Calculated properties

According to r²SCAN, an ordered alloy with zinc at a site fraction x = 1/8 on the aluminum sublattice of AlN (No. 186) (wurtzite structure, neutral Al7ZnN8 cell of symmetry P3m1, in shear on (10-10) along [-12-10], other stresses relaxed) has a stored elastic energy under 1.4% shear deformation of 0.6 meV atom⁻¹, a stored elastic energy under 3.5% shear deformation of 3.7 meV atom⁻¹, a stored elastic energy under 7% shear deformation of 15.1 meV atom⁻¹, a stored elastic energy under 10.5% shear deformation of 34.5 meV atom⁻¹, a stored elastic energy under 14% shear deformation of 61.5 meV atom⁻¹ and a stored elastic energy under 17.5% shear deformation of 94.9 meV atom⁻¹.

According to r²SCAN, TaN (No. 187) (WC-type structure, in shear on (0001) along [1-100], other stresses relaxed) has a stored elastic energy under 1.4% shear deformation of 1.7 meV atom⁻¹, a stored elastic energy under 3.5% shear deformation of 10.3 meV atom⁻¹, a stored elastic energy under 7% shear deformation of 40.6 meV atom⁻¹, a stored elastic energy under 10.5% shear deformation of 88.7 meV atom⁻¹, a stored elastic energy under 14% shear deformation of 150.0 meV atom⁻¹ and a stored elastic energy under 15.9% shear deformation of 185.4 meV atom⁻¹.

At the r²SCAN level, an ordered alloy with zinc at a site fraction x = 1/8 on the gallium sublattice of GaAs (No. 216) (neutral Ga7ZnAs8 cell of symmetry F-43m, in tension along [111], other stresses relaxed) shows a stored elastic energy at 15% elongation of 157.3 meV atom⁻¹, a stored elastic energy at 16.5% elongation of 185.1 meV atom⁻¹, a stored elastic energy at 17.5% elongation of 202.5 meV atom⁻¹, a stored elastic energy at 18.8% elongation of 224.8 meV atom⁻¹ and a stored elastic energy at 20% elongation of 242.5 meV atom⁻¹.

According to r²SCAN, MoSi$_{2}$ (No. 139) (C11b structure, in compression along [100], other stresses relaxed) (remark: past the first instability in r2SCAN) has an elastic strain energy per atom under a compressive strain of 12% of 261.6 meV atom⁻¹, an elastic strain energy per atom under a compressive strain of 14% of 356.6 meV atom⁻¹, an elastic strain energy per atom under a compressive strain of 15.1% of 414.3 meV atom⁻¹, an elastic strain energy per atom under a compressive strain of 16% of 460.3 meV atom⁻¹, an elastic strain energy per atom under a compressive strain of 16.2% of 462.4 meV atom⁻¹ and an elastic strain energy per atom under a compressive strain of 16.5% of 467.6 meV atom⁻¹.

According to r²SCAN, C (Fd-3m) (in biaxial tension in (100), equal strains in the plane, free along its normal) has a strain energy at 0.8% biaxial strain of 2.6 meV atom⁻¹, a strain energy at 2% biaxial strain of 16.1 meV atom⁻¹, a strain energy at 4% biaxial strain of 62.3 meV atom⁻¹, a strain energy at 6% biaxial strain of 135.0 meV atom⁻¹, a strain energy at 8% biaxial strain of 230.7 meV atom⁻¹ and a strain energy at 10% biaxial strain of 346.6 meV atom⁻¹.

At the r²SCAN level, Si (No. 227) (in shear on (001) along [100], other stresses relaxed) shows a stored elastic energy under 1.4% shear deformation of 1.0 meV atom⁻¹, a stored elastic energy under 3.5% shear deformation of 6.3 meV atom⁻¹, a stored elastic energy under 7% shear deformation of 25.3 meV atom⁻¹, a stored elastic energy under 10.5% shear deformation of 56.3 meV atom⁻¹, a stored elastic energy under 14% shear deformation of 97.6 meV atom⁻¹ and a stored elastic energy under 17.5% shear deformation of 147.5 meV atom⁻¹.

At the r²SCAN level, Mo (No. 229) (in uniaxial strain normal to (110), lateral lattice held) shows a stored elastic energy at 1.2% elongation of 2.9 meV atom⁻¹, a stored elastic energy at 3% elongation of 17.7 meV atom⁻¹, a stored elastic energy at 6% elongation of 67.1 meV atom⁻¹, a stored elastic energy at 9% elongation of 142.1 meV atom⁻¹, a stored elastic energy at 12% elongation of 237.0 meV atom⁻¹ and a stored elastic energy at 15% elongation of 345.7 meV atom⁻¹.

At the r²SCAN level, Ir (No. 225) (in tension along [210], other stresses relaxed) (remark: past the first instability in r2SCAN) shows a stored elastic energy at 8.8% elongation of 145.3 meV atom⁻¹, a stored elastic energy at 10% elongation of 179.8 meV atom⁻¹, a stored elastic energy at 11.2% elongation of 214.1 meV atom⁻¹ and a stored elastic energy at 12.5% elongation of 246.9 meV atom⁻¹.

At the r²SCAN level, W (No. 229) (in uniaxial strain normal to (110), lateral lattice held) shows a stored elastic energy at 18% elongation of 580.6 meV atom⁻¹ and a stored elastic energy at 21% elongation of 737.0 meV atom⁻¹.

At the r²SCAN level, Al2O3 (R-3c) (corundum-type structure, in compression along [10-10], other stresses relaxed) shows an elastic strain energy per atom under a compressive strain of 0.8% of 0.8 meV atom⁻¹, an elastic strain energy per atom under a compressive strain of 2% of 4.8 meV atom⁻¹, an elastic strain energy per atom under a compressive strain of 4% of 19.9 meV atom⁻¹, an elastic strain energy per atom under a compressive strain of 6% of 46.5 meV atom⁻¹, an elastic strain energy per atom under a compressive strain of 8% of 85.8 meV atom⁻¹ and an elastic strain energy per atom under a compressive strain of 10% of 139.0 meV atom⁻¹.

According to r²SCAN, SiC (No. 186) (4H polytype, in shear on (0001) along [2-1-10], other stresses relaxed) has a stored elastic energy under 1.4% shear deformation of 1.1 meV atom⁻¹, a stored elastic energy under 3.5% shear deformation of 6.8 meV atom⁻¹, a stored elastic energy under 7% shear deformation of 27.0 meV atom⁻¹, a stored elastic energy under 10.5% shear deformation of 60.2 meV atom⁻¹, a stored elastic energy under 14% shear deformation of 105.2 meV atom⁻¹ and a stored elastic energy under 17.5% shear deformation of 160.8 meV atom⁻¹.

At the r²SCAN level, RuAl (Pm-3m) (in tension along [221], other stresses relaxed) (remark: run without spin, though a magnetic state lies lower at the highest stress; past the first instability in r2SCAN) shows a stored elastic energy at 15% elongation of 195.0 meV atom⁻¹, a stored elastic energy at 17.5% elongation of 246.0 meV atom⁻¹, a stored elastic energy at 20% elongation of 297.1 meV atom⁻¹ and a stored elastic energy at 22.5% elongation of 347.0 meV atom⁻¹.

At the r²SCAN level, Ru (No. 194) (in shear on (10-10) along [0001], other stresses relaxed) shows a stored elastic energy under 14.9% shear deformation of 151.8 meV atom⁻¹, a stored elastic energy under 15.8% shear deformation of 164.2 meV atom⁻¹ and a stored elastic energy under 17.5% shear deformation of 183.5 meV atom⁻¹.

At the r²SCAN level, Al (No. 225) (in shear on (110) along [001], other stresses relaxed) shows a stored elastic energy under 1.4% shear deformation of 0.5 meV atom⁻¹, a stored elastic energy under 3.5% shear deformation of 2.9 meV atom⁻¹, a stored elastic energy under 7% shear deformation of 11.5 meV atom⁻¹, a stored elastic energy under 10.5% shear deformation of 25.7 meV atom⁻¹, a stored elastic energy under 14% shear deformation of 45.3 meV atom⁻¹ and a stored elastic energy under 17.5% shear deformation of 69.5 meV atom⁻¹.

According to r²SCAN, NiAl (Pm-3m) (in compression along [111], other stresses relaxed) has an elastic strain energy per atom under a compressive strain of 0.8% of 0.7 meV atom⁻¹, an elastic strain energy per atom under a compressive strain of 2% of 5.0 meV atom⁻¹, an elastic strain energy per atom under a compressive strain of 4% of 21.5 meV atom⁻¹, an elastic strain energy per atom under a compressive strain of 6% of 52.1 meV atom⁻¹, an elastic strain energy per atom under a compressive strain of 8% of 99.6 meV atom⁻¹ and an elastic strain energy per atom under a compressive strain of 10% of 167.2 meV atom⁻¹.

At the r²SCAN level, TiN (No. 225) (in tension along [111], other stresses relaxed) (remark: past the first instability in r2SCAN) shows a stored elastic energy at 17.5% elongation of 363.0 meV atom⁻¹, a stored elastic energy at 20% elongation of 464.6 meV atom⁻¹, a stored elastic energy at 22.5% elongation of 575.8 meV atom⁻¹, a stored elastic energy at 25% elongation of 695.7 meV atom⁻¹, a stored elastic energy at 27.5% elongation of 823.3 meV atom⁻¹ and a stored elastic energy at 30% elongation of 957.8 meV atom⁻¹.

According to r²SCAN, Rh (No. 225) (in shear on (111) along [-1-12], other stresses relaxed) has a stored elastic energy under 1.4% shear deformation of 1.2 meV atom⁻¹, a stored elastic energy under 3.5% shear deformation of 7.7 meV atom⁻¹, a stored elastic energy under 7% shear deformation of 30.8 meV atom⁻¹, a stored elastic energy under 10.5% shear deformation of 68.5 meV atom⁻¹, a stored elastic energy under 14% shear deformation of 118.6 meV atom⁻¹ and a stored elastic energy under 17.5% shear deformation of 176.9 meV atom⁻¹.

At the r²SCAN level, InP (No. 216) (in compression along [100], other stresses relaxed) shows an elastic strain energy per atom under a compressive strain of 0.8% of 0.3 meV atom⁻¹, an elastic strain energy per atom under a compressive strain of 2% of 1.9 meV atom⁻¹, an elastic strain energy per atom under a compressive strain of 4% of 7.3 meV atom⁻¹, an elastic strain energy per atom under a compressive strain of 6% of 16.1 meV atom⁻¹, an elastic strain energy per atom under a compressive strain of 8% of 28.0 meV atom⁻¹ and an elastic strain energy per atom under a compressive strain of 10% of 42.5 meV atom⁻¹.

According to r²SCAN, PtAl$_{2}$ (No. 225) (fluorite-type structure, in tension along [111], other stresses relaxed) (remark: past the first instability in r2SCAN) has a stored elastic energy at 32.5% elongation of 393.1 meV atom⁻¹, a stored elastic energy at 35% elongation of 434.0 meV atom⁻¹ and a stored elastic energy at 37.5% elongation of 473.6 meV atom⁻¹.

At the r²SCAN level, LiTaO$_{3}$ (No. 161) (LiNbO3-type structure, in uniaxial strain normal to (11-20), lateral lattice held) shows a stored elastic energy at 12% elongation of 74.5 meV atom⁻¹, a stored elastic energy at 15% elongation of 99.4 meV atom⁻¹ and a stored elastic energy at 18% elongation of 123.4 meV atom⁻¹.

At the r²SCAN level, Ge (No. 227) (in tension along [210], other stresses relaxed) shows a stored elastic energy at 15% elongation of 153.3 meV atom⁻¹, a stored elastic energy at 17.5% elongation of 197.6 meV atom⁻¹, a stored elastic energy at 20% elongation of 243.3 meV atom⁻¹, a stored elastic energy at 22.5% elongation of 288.1 meV atom⁻¹, a stored elastic energy at 25% elongation of 331.6 meV atom⁻¹ and a stored elastic energy at 27.5% elongation of 373.5 meV atom⁻¹.

According to r²SCAN, Nb (No. 229) (in shear on (123) along [11-1], other stresses relaxed) (remark: the structure may change to another form before the highest stress) has a stored elastic energy under 17.5% shear deformation of 54.6 meV atom⁻¹, a stored elastic energy under 21% shear deformation of 83.5 meV atom⁻¹, a stored elastic energy under 24.5% shear deformation of 117.9 meV atom⁻¹ and a stored elastic energy under 26.2% shear deformation of 136.7 meV atom⁻¹.

According to r²SCAN, SiO$_{2}$ (No. 152) (α-quartz structure, in uniaxial strain normal to (11-20), lateral lattice held) has a stored elastic energy at 34.5% elongation of 619.5 meV atom⁻¹ and a stored elastic energy at 36% elongation of 645.8 meV atom⁻¹.

At the r²SCAN level, Ga$_{2}$O$_{3}$ (No. 12) (β-gallia-type structure, axes b < c < a, β = 104°, in biaxial tension in (010), equal strains in the plane, free along its normal) (remark: past the first instability in r2SCAN) shows a strain energy at 14% biaxial strain of 327.4 meV atom⁻¹ and a strain energy at 16% biaxial strain of 394.9 meV atom⁻¹.

According to r²SCAN, Cu (No. 225) (in uniaxial strain normal to (100), lateral lattice held) (remark: past the first instability in r2SCAN) has a stored elastic energy at 30% elongation of 384.0 meV atom⁻¹, a stored elastic energy at 33% elongation of 441.2 meV atom⁻¹, a stored elastic energy at 36% elongation of 498.3 meV atom⁻¹, a stored elastic energy at 39% elongation of 555.0 meV atom⁻¹ and a stored elastic energy at 42% elongation of 610.9 meV atom⁻¹.

At the r²SCAN level, an ordered alloy with silicon at a site fraction x = 1/8 on the nitrogen sublattice of GaN (No. 186) (wurtzite structure, neutral Ga8N7Si cell of symmetry P3m1, in tension along [0001], other stresses relaxed) shows a stored elastic energy at 1% elongation of 1.1 meV atom⁻¹, a stored elastic energy at 2.5% elongation of 7.0 meV atom⁻¹, a stored elastic energy at 5% elongation of 27.6 meV atom⁻¹, a stored elastic energy at 7.5% elongation of 59.8 meV atom⁻¹, a stored elastic energy at 8.8% elongation of 79.1 meV atom⁻¹ and a stored elastic energy at 9.6% elongation of 92.6 meV atom⁻¹.

According to r²SCAN, Pt (Fm-3m) (in shear on (001) along [110], other stresses relaxed) (remark: a lower, probably false magnetic state was set aside; past the first instability in r2SCAN) has a stored elastic energy under 17.5% shear deformation of 48.5 meV atom⁻¹.

At the r²SCAN level, NiSi (No. 62) (MnP-type structure, axes b < a < c, in compression along [100], other stresses relaxed) shows an elastic strain energy per atom under a compressive strain of 0.8% of 0.4 meV atom⁻¹, an elastic strain energy per atom under a compressive strain of 2% of 2.9 meV atom⁻¹, an elastic strain energy per atom under a compressive strain of 4% of 11.4 meV atom⁻¹, an elastic strain energy per atom under a compressive strain of 6% of 27.4 meV atom⁻¹, an elastic strain energy per atom under a compressive strain of 8% of 53.2 meV atom⁻¹ and an elastic strain energy per atom under a compressive strain of 10% of 88.1 meV atom⁻¹.

At the r²SCAN level, HfO$_{2}$ (No. 14) (baddeleyite structure, axes a < b < c, β = 100°, in shear on (011) along [-100], other stresses relaxed) shows a stored elastic energy under 1.4% shear deformation of 0.8 meV atom⁻¹, a stored elastic energy under 3.5% shear deformation of 4.9 meV atom⁻¹, a stored elastic energy under 7% shear deformation of 19.9 meV atom⁻¹, a stored elastic energy under 10.5% shear deformation of 44.8 meV atom⁻¹, a stored elastic energy under 14% shear deformation of 79.3 meV atom⁻¹ and a stored elastic energy under 15.8% shear deformation of 99.5 meV atom⁻¹.